We ran r2SCAN on a (1 0 0) slab of PtAuCuIn (#119) (film thickness 8.0 Å) and found that its electronic density of states near the Fermi level (within about 0.2 eV) is 0.346 states/eV per atom.
We ran r2SCAN on Sr4Mg3Al (#123) and found that its electronic density of states near the Fermi level (within about 0.2 eV) is 0.746 states/eV per atom.
When a (1 1 0) slab of Zr3Au (#123) (film thickness 4.5 Å) is calculated with r2SCAN, the electronic density of states near the Fermi level (within about 0.2 eV) is 1.220 states/eV per atom.
We ran vdW-DF-cx on Au2ZnAl2 (#59) and found that its electronic density of states near the Fermi level (within about 0.2 eV) is 0.232 states/eV per atom.